First-principles data

## Hf2Mn3Ni (space group R-3m, No. 166)
r²SCAN+DMFT at 600 K with a fixed double counting results
T_vis of a 10 nm metal film from DMFT: 17 %
Eg from paramagnetic DMFT optics: 0.0 eV
DMFT optical spectral weight below 0.5 eV relative to band theory: 93 %
DMFT-calculated linear absorption coefficient for 5000 nm light: 29.0 per μm
5000 nm optical reflectivity within DMFT: 84 %
DMFT solar absorptance of a flat surface: 35.6 %

## Fe3Al (space group Fm-3m)
r²SCAN+DMFT at 600 K with a fixed double counting results
T_vis of a 10 nm metal film from DMFT: 24 %
Eg from paramagnetic DMFT optics: 0.0 eV
DMFT optical spectral weight below 0.5 eV relative to band theory: 98 %
DMFT-calculated linear absorption coefficient for 5000 nm light: 16.2 per μm
5000 nm optical reflectivity within DMFT: 74 %
DMFT solar absorptance of a flat surface: 36.4 %
observed: band gap 0 eV (metallic, no gap)

## Hf3Fe8Ga (space group R3m, No. 160)
r²SCAN+DMFT at 600 K with a fixed double counting results
T_vis of a 10 nm metal film from DMFT: 18 %
Eg from paramagnetic DMFT optics: 0.0 eV
DMFT optical spectral weight below 0.5 eV relative to band theory: 93 %
DMFT-calculated linear absorption coefficient for 5000 nm light: 28.0 per μm
5000 nm optical reflectivity within DMFT: 84 %
DMFT solar absorptance of a flat surface: 36.7 %

## Mn3Al2B2 (space group Cmmm, No. 65)
r²SCAN+DMFT at 600 K with a fixed double counting results
T_vis of a 10 nm metal film from DMFT: 32 %
Eg from paramagnetic DMFT optics: 0.0 eV
DMFT optical spectral weight below 0.5 eV relative to band theory: 81 %
DMFT-calculated linear absorption coefficient for 5000 nm light: 21.8 per μm
5000 nm optical reflectivity within DMFT: 79 %
DMFT solar absorptance of a flat surface: 48.9 %

## MnNi2 (space group I4_1/amd, No. 141)
r²SCAN+DMFT at 600 K with a fixed double counting results
T_vis of a 10 nm metal film from DMFT: 21 %
Eg from paramagnetic DMFT optics: 0.0 eV
DMFT optical spectral weight below 0.5 eV relative to band theory: 60 %
DMFT-calculated linear absorption coefficient for 5000 nm light: 30.4 per μm
5000 nm optical reflectivity within DMFT: 85 %
DMFT solar absorptance of a flat surface: 31.9 %

## Mn5As4 (space group Cmc21)
r²SCAN+DMFT at 600 K with no U on the anions and a fixed double counting results
T_vis of a 10 nm metal film from DMFT: 25 %
Eg from paramagnetic DMFT optics: 0.0 eV
DMFT optical spectral weight below 0.5 eV relative to band theory: 74 %
DMFT-calculated linear absorption coefficient for 5000 nm light: 19.4 per μm
5000 nm optical reflectivity within DMFT: 77 %
DMFT solar absorptance of a flat surface: 44.9 %

## GdFe4B (space group P6/mmm, No. 191)
r²SCAN+DMFT at 600 K with a fixed double counting results
T_vis of a 10 nm metal film from DMFT: 22 %
Eg from paramagnetic DMFT optics: 0.0 eV
DMFT optical spectral weight below 0.5 eV relative to band theory: 86 %
DMFT-calculated linear absorption coefficient for 5000 nm light: 29.2 per μm
5000 nm optical reflectivity within DMFT: 84 %
DMFT solar absorptance of a flat surface: 36.1 %

## Fe9Co7 (space group Pm-3m, No. 221)
r²SCAN+DMFT at 600 K with a fixed double counting results
T_vis of a 10 nm metal film from DMFT: 19 %
Eg from paramagnetic DMFT optics: 0.0 eV
DMFT optical spectral weight below 0.5 eV relative to band theory: 55 %
DMFT-calculated linear absorption coefficient for 5000 nm light: 35.3 per μm
5000 nm optical reflectivity within DMFT: 87 %
DMFT solar absorptance of a flat surface: 28.3 %

## TaFeB (space group P-62m)
r²SCAN+DMFT at 600 K with a fixed double counting results
T_vis of a 10 nm metal film from DMFT: 18 %
Eg from paramagnetic DMFT optics: 0.0 eV
DMFT optical spectral weight below 0.5 eV relative to band theory: 78 %
DMFT-calculated linear absorption coefficient for 5000 nm light: 26.4 per μm
5000 nm optical reflectivity within DMFT: 79 %
DMFT solar absorptance of a flat surface: 43.8 %

## TbFe3B2 (space group P6/mmm)
r²SCAN+DMFT at 600 K with a fixed double counting results
remark: 4f levels left out
T_vis of a 10 nm metal film from DMFT: 24 %
Eg from paramagnetic DMFT optics: 0.0 eV
DMFT optical spectral weight below 0.5 eV relative to band theory: 95 %
DMFT-calculated linear absorption coefficient for 5000 nm light: 32.1 per μm
5000 nm optical reflectivity within DMFT: 86 %
DMFT solar absorptance of a flat surface: 43 %

## MnCoB3 (space group Cmcm, No. 63)
r²SCAN+DMFT at 600 K with a fixed double counting results
T_vis of a 10 nm metal film from DMFT: 25 %
Eg from paramagnetic DMFT optics: 0.0 eV
DMFT optical spectral weight below 0.5 eV relative to band theory: 72 %
DMFT-calculated linear absorption coefficient for 5000 nm light: 27.2 per μm
5000 nm optical reflectivity within DMFT: 84 %
DMFT solar absorptance of a flat surface: 45 %

## Ti3V2Mn3 (space group Immm, No. 71)
r²SCAN+DMFT at 600 K with a fixed double counting results
T_vis of a 10 nm metal film from DMFT: 12 %
Eg from paramagnetic DMFT optics: 0.0 eV
DMFT optical spectral weight below 0.5 eV relative to band theory: 90 %
DMFT-calculated linear absorption coefficient for 5000 nm light: 41.1 per μm
5000 nm optical reflectivity within DMFT: 91 %
DMFT solar absorptance of a flat surface: 38.1 %

## MnCo3Ge2 (space group P-3m1)
r²SCAN+DMFT at 600 K with a fixed double counting results
T_vis of a 10 nm metal film from DMFT: 24 %
Eg from paramagnetic DMFT optics: 0.0 eV
DMFT optical spectral weight below 0.5 eV relative to band theory: 61 %
DMFT-calculated linear absorption coefficient for 5000 nm light: 25.5 per μm
5000 nm optical reflectivity within DMFT: 83 %
DMFT solar absorptance of a flat surface: 43.4 %

## Er2Mn2Si2C (space group C2/m, No. 12)
r²SCAN+DMFT at 600 K with a fixed double counting results
remark: 4f levels left out
T_vis of a 10 nm metal film from DMFT: 28 %
Eg from paramagnetic DMFT optics: 0.0 eV
DMFT optical spectral weight below 0.5 eV relative to band theory: 91 %
DMFT-calculated linear absorption coefficient for 5000 nm light: 20.9 per μm
5000 nm optical reflectivity within DMFT: 79 %
DMFT solar absorptance of a flat surface: 48.3 %

## tetragonal Mn2Sb (space group P4/nmm, No. 129)
r²SCAN+DMFT at 600 K with no U on the anions and a fixed double counting results
T_vis of a 10 nm metal film from DMFT: 29 %
Eg from paramagnetic DMFT optics: 0.0 eV
DMFT optical spectral weight below 0.5 eV relative to band theory: 42 %
DMFT-calculated linear absorption coefficient for 5000 nm light: 18.0 per μm
5000 nm optical reflectivity within DMFT: 76 %
DMFT solar absorptance of a flat surface: 48.2 %

## Mn3Co4Ge (space group I4/mmm, No. 139)
r²SCAN+DMFT at 600 K with a fixed double counting results
T_vis of a 10 nm metal film from DMFT: 18 %
Eg from paramagnetic DMFT optics: 0.0 eV
DMFT optical spectral weight below 0.5 eV relative to band theory: 39 %
DMFT-calculated linear absorption coefficient for 5000 nm light: 22.2 per μm
5000 nm optical reflectivity within DMFT: 80 %
DMFT solar absorptance of a flat surface: 36.5 %

## TmMnGe (space group Pnma, No. 62)
r²SCAN+DMFT at 600 K with a fixed double counting results
remark: 4f levels left out
T_vis of a 10 nm metal film from DMFT: 32 %
Eg from paramagnetic DMFT optics: 0.0 eV
DMFT optical spectral weight below 0.5 eV relative to band theory: 94 %
DMFT-calculated linear absorption coefficient for 5000 nm light: 19.7 per μm
5000 nm optical reflectivity within DMFT: 78 %
DMFT solar absorptance of a flat surface: 52.8 %

## MnFe4Si3 (space group Im-3m, No. 229)
r²SCAN+DMFT at 600 K with a fixed double counting results
T_vis of a 10 nm metal film from DMFT: 19 %
Eg from paramagnetic DMFT optics: 0.0 eV
DMFT optical spectral weight below 0.5 eV relative to band theory: 41 %
DMFT-calculated linear absorption coefficient for 5000 nm light: 14.8 per μm
5000 nm optical reflectivity within DMFT: 72 %
DMFT solar absorptance of a flat surface: 45.9 %

## orthorhombic MnCoSi
r²SCAN+DMFT at 600 K with a fixed double counting results
T_vis of a 10 nm metal film from DMFT: 28 %
Eg from paramagnetic DMFT optics: 0.0 eV
DMFT optical spectral weight below 0.5 eV relative to band theory: 96 %
DMFT-calculated linear absorption coefficient for 5000 nm light: 22.0 per μm
5000 nm optical reflectivity within DMFT: 80 %
DMFT solar absorptance of a flat surface: 45.1 %

## alpha-Fe6Ga5
r²SCAN+DMFT at 600 K with a fixed double counting results
T_vis of a 10 nm metal film from DMFT: 24 %
Eg from paramagnetic DMFT optics: 0.0 eV
DMFT optical spectral weight below 0.5 eV relative to band theory: 89 %
DMFT-calculated linear absorption coefficient for 5000 nm light: 23.5 per μm
5000 nm optical reflectivity within DMFT: 81 %
DMFT solar absorptance of a flat surface: 44.4 %